Calculated properties

Q: What does DFT-r2SCAN give for Ga₂Al₃P₂Bi₃ (space group R3m) (lattice fixed to that of Ga₂Al₃P₂Sb₃)?
A: The average distance from each atom to its closest neighbor is 2.475 Å and the average nearest-neighbor distance at the 4-coordinate Bi site is 2.632 Å.